second intermediate in the aqueous cleavage of the Si-O bond of Si(OH)3-OSi(OH)F2 (a cluster model of SiO2) by acid hydrolysis with H3O⁺, 3 further explicit waters, etchant at 1 mol/L, associative path; at this point: adduct by B3LYP-D4/C-PCM → d(Si–O) for the bond to the leaving group 1.981 Å
Ni(PF₃)₂* → Ni(PF₃)* + PF₃* on Si-terminated NiSi₂(111) by optB88-vdW//rev-vdW-DF2 (remark: the same calculation in rev-vdW-DF2 missed its lab check) → E_TS − E_IS, with the adsorbed reactant as initial state 1.04 eV
interstitial H near the a-HfO₂/a-InGa₃Zn₂O₈ interface, 4.9 Å into the amorphous InGa3Zn2O8 from interface 1, bonded to 1 O at charge +1, bonded to 1 Ga + 1 Zn at charge -1 by HISS (remark: one site in one model; a metastable level in HSE06; a charge may be bound only by the small cell; the same calculation in HSE06 missed its lab check) → Fermi level above the amorphous InGa₃Zn₂O₈ VBM at which charge states 0 and -1 have equal formation energy 2.01 eV
Ge-Ge cleavage by OH⁻(aq) in SiGe modeled as the Ge(SiH₃)₂(OH)-GeH₃ cluster, 3 further explicit waters, etchant at 1 mol/L, associative path by r2SCAN-D4/SMD//B3LYP-D4 (remark: this method missed its lab check) → G(reactant complex) − G(separated reactants) at 25 °C 2.7 kJ/mol, Gibbs free energy of the first transition state (Ge-O bond formation and H transfer) relative to the separated reactants at 25 °C 28.4 kJ/mol, ΔG(INT1, adduct) at 25 °C relative to separated reactants 30.7 kJ/mol, Gibbs free energy of TS2 (Ge–Ge bond cleavage) relative to the separated reactants at 25 °C 88.6 kJ/mol, relative free energy of the bond-cleaved second intermediate bearing a new group on its center (25 °C, sum of isolated reactants set to zero) 57.3 kJ/mol, G(TS3, H transfer) − G(isolated reactants) at 25 °C 68.2 kJ/mol
NiAl (nickel monoaluminide) in Pm-3m, Nᵢ diffusion, under 1 bar each of NH3 and H2, as if the solution stayed dilute and no compound formed by r2SCAN+rVV10 + harmonic transition-state theory on rescaled r2SCAN geometries and vibrations (remark: not checked against measurements) → common logarithm of the permeability coefficient in atoms per metre per second at 100 °C -10.9, common logarithm of the permeability coefficient in atoms per metre per second at 400 °C 4.6, common logarithm of the permeability coefficient in atoms per metre per second at 800 °C 12.0
gas-phase reaction PtMe2(cod) + HF → PtMeF(cod) + CH4, cod: 1,5-cyclooctadiene by PBE0-D3(BJ) → size of the imaginary frequency along the reaction coordinate at the transition state 991 cm^-1, breaking F-H bond length in the transition state 1.246 Å, breaking Pt-C bond length in the transition state 2.341 Å, C-H distance of the forming bond at the TS 1.320 Å, Pt-F distance of the forming bond at the TS 2.383 Å
the CsCl-type RuAl(110) / 4 atomic planes of hcp Ru(0001) / CsCl-type RuAl(110) junction, listed from the bottom up, matched at 5:10:5 surface cells, strained by up to 3.2%, close-packed rows parallel by DFT-r2SCAN (remark: an idealized interface) → net Bader charge per unit area on the bottom RuAl layer 3.2 e/nm², ruthenium net Bader charge per unit area -6.4 e/nm², net Bader charge per unit area on the top RuAl 3.2 e/nm²
InGaZnO₄ in the amorphous state, O atom (bonded to 2 Ga and 2 Zn; to 3 Ga and 1 Zn without the defect; 1.83 Å from the defect) at an O vacancy (charge +2; the missing O was bonded to 2 Ga and 1 Zn; nearest metals Zn at 1.6 Å, Ga at 2.3 Å, Ga at 2.3 Å, Ga at 2.6 Å and Ga at 3.2 Å) by DFT-r2SCAN (remark: not checked against measurements; a learned potential made the glass; without the cell's charged background, about 0.2 eV higher per unit of positive charge; with the core hole its sign may differ) → initial-state O 1s core-level shift (CLS) from the mean O binding energy in the defect-free film 0.68 eV, initial-state chemical shift of the O 1s XPS binding energy from the same atom's defect-free value 0.33 eV
surface-fluorinated β-Ga₂O₃(010), 11.6 F nm⁻², reaction Ga* + 3 F* + 2 NMe3(g) → Ga vacancy + GaF3(NMe3)2(g) at a top Ga atom (originally bonded to 3 F and 2 O), 1.37 nm² cell by rev-vdW-DF2//r2SCAN+rVV10 (remark: not checked against measurements; the surface is metastable, as it has a lower form) → energy of the overall reaction per atom removed 1.22 eV
β-Si₃N₄(10-10) with 3.0 × 10¹⁴ Cl atoms/cm² adsorbed on the previously clean surface, 1.32 nm² cell by r2SCAN+rVV10 (remark: a rebuilt layer, which a real surface needn't reach) → ΔE_vac vs. the unmodified surface (referenced to the potential deep in the slab) -0.07 eV
AlN (aluminum nitride) in P6₃mc, wurtzite structure, in shear on (11-20) along [0001], other stresses relaxed by DFT-r2SCAN (remark: not checked against measurements; in r2SCAN an instability sets in before the peak) → shear strain (engineering) at peak stress 28 %
Si(100)-(2×1):H,OH with one of each on every dimer and all OH along the same edge of the row, O atom (in a molecule with no bond to the surface; bonded to H and C; accepting an H bond from O, donating an H bond to O) of intact adsorbed EtOH, coverage 0.85 per nm² by r2SCAN ΔSCF on r2SCAN+rVV10 geometries → binding energy E_b of the oxygen 1s level with respect to the vacuum level of the surface without adsorbates (calibrated to one measured line) 537.14 eV
the gas-phase dissociative ionization e⁻ + GeMe2Et → GeMe2⁺ + C2H5 + 2 e⁻ by PBE0-D3(BJ)//ωB97X-D3(BJ) (remark: not checked against measurements) → thermochemical threshold E_th(0 K) 9.67 eV
clean Mo(110), trimethylgallium adsorbed on a full inhibitor layer of (dimethylamino)trimethylsilane (bound by SiMe3(NMe2) → SiC5H14N* + ½ H2; 2.0 per nm²), less one molecule per cell,, 1.54 nm² cell, gas at 10 Pa by transition-state theory on rev-vdW-DF2//r2SCAN+rVV10 (remark: not checked against measurements; with estimated vibrations) → log10 of the equilibrium site occupancy (fraction of sites) by the intact molecule at 250 °C, neglecting reactions 0.0
hydroxylated (-111) face of monoclinic-phase ZrO₂ bearing 4.5 bridging OH groups per square nanometer, C atom (in C6H5S; bonded to H and 2 C; one of 5 alike) of reacted PhSH (split into C6H5S (on Zr) and H (on O)), coverage 0.75 per nm² by r2SCAN ΔSCF on r2SCAN+rVV10 geometries (remark: its lab check passed, but had no case like this; other products may be lower) → binding energy E_b of the carbon 1s level with respect to the vacuum level of the surface without adsorbates (calibrated to one measured line) 288.88 eV
cleavage of hydrogen from surface-bound SiH₂N(CH₃)₂, with SiHN(CH₃)₂ and H both staying adsorbed, on tetragonal WSi₂(112) terminated by silicon by harmonic transition-state theory on rev-vdW-DF2 (remark: this method missed its lab check on barriers; the surface itself rearranges) → log10 of the backward rate constant in site⁻¹ s⁻¹ at 300 °C and unit coverages 8.0
single Co atom on freestanding 1H-NbS₂ monolayer with an S divacancy formed by removing the top and bottom S atoms of one column by rev-vdW-DF2 (remark: the same calculation in r2SCAN+rVV10 missed its lab check) → E_b at the lowest-energy site, relative to the free atom (positive = bound) 5.05 eV, energy at the top of the pass-through barrier, relative to the atom far from the sheet -3.74 eV, formation energy at the most stable site, referenced to bulk Co 0.12 eV, relative energy of the pass-through transition state (zero: Co atom in its bulk) 1.43 eV, energy at the most stable site relative to an adatom on the pristine sheet -0.45 eV, energy relative to an adatom on the pristine sheet at the transition state for passing through 0.87 eV
amorphous In-Ga-Zn oxide (In:Ga:Zn = 1:3:2), O atom (bonded to 2 Ga and 1 Zn at 1.83 to 1.98 Å), defect-free, quenched sample 2 by DFT-r2SCAN (remark: such values missed their lab check; a learned potential made the glass) → ¹⁷O quadrupolar coupling constant C_Q 3.91 MHz, EFG asymmetry parameter η 0.16
gas-phase dissociation AlMe3(CO)⁻ → AlMe3⁻ + CO by ωB97M-V//ωB97X-D3(BJ) (remark: not checked against measurements) → dissociation energy at 0 K 0.96 eV
a-HfO₂ with an OH site density of 6.7 sites/nm², reaction O-H* + HfCp2Me2 → O-Hf(C5H5)Me2* + CpH (HfCp2Me2 = bis(cyclopentadienyl)dimethylhafnium) at a full inhibitor layer of trimethoxy(propyl)silane (bound by Si(nPr)(OMe)3 + H* → SiC5H13O2* + CH4O; 2.5 per nm²), less one molecule per cell,, 1.19 nm² cell, gas at 10 Pa by transition-state theory on HSE06-D3(BJ)//r2SCAN+rVV10 (remark: not checked against measurements; from a constrained structure, not a true saddle; one patch of a glass that a learned potential made; with estimated vibrations) → log10 of the rate constant from the adsorbed state in s⁻¹ at 250 °C -17.6
wurtzite GaN in P63mc, Hf on Ga's site, charge +1 by DFT-HSE06 (remark: from a small supercell, whose images affect the defect strongly) → nearest-neighbor Hf–N distance (3 N atoms) 2.02 Å, Hf–N bond-stretching stiffness for each of the 3 N atoms closest to Hf 15.8 eV/Å², 4th shortest Hf–N interatomic distance 2.04 Å, Hf–N stretching force constant for the 4th nearest N atom 14.2 eV/Å²
2% biaxially compressed free-standing ML 2H-WSe₂ containing one Re_W defect by r2SCAN+rVV10 (remark: such values missed their lab check) → (+/0) CTL above the VBM 1.09 eV, (+/0) CTL below the CBM 0.68 eV, (+1/0) charge transition level relative to the vacuum level -4.18 eV, (0/-) CTL above the VBM 1.77 eV, (0/-) CTL below the CBM 0.00 eV, (0/-1) charge transition level relative to the vacuum level -3.50 eV
otherwise H-passivated Ge(001) 2×1 strained −3.0% in plane, reaction Cl* + H* → HCl(g) (recombinative desorption) with one atom from each of two neighbouring top atoms that aren't dimerised (GeH-Cl and GeH-H), 2.41 nm² cell by r2SCAN+rVV10 (remark: not checked against measurements) → reaction energy including product desorption 0.51 eV, ΔE_r to the adsorbed product state, prior to desorption 0.36 eV, E_des of the gaseous product 0.16 eV
amorphous mixed oxide of indium, gallium and zinc in the atomic proportions 1:1:2, Ga atom (bonded to 4 O; 3.88 Å from the defect) at an O vacancy holding one H (charge +1; as H on metal; the missing O was bonded to 1 In and 2 Zn; nearest metals Zn at 1.8 Å, In at 2.0 Å, Zn at 2.8 Å, Zn at 2.9 Å and Zn at 3.0 Å) by HSE06 on r2SCAN geometries (remark: such values missed their lab check; a learned potential made the glass) → ⁷¹Ga quadrupole coupling C_Q (eQV_zz/h) 22.6 MHz